In$_{2}$Ga$_{2}$AsSb$_{3}$ (space group #160)
functional: DFT-r2SCAN
DOS within ~0.4 eV of E$_{F}$: 0.058 states/eV per atom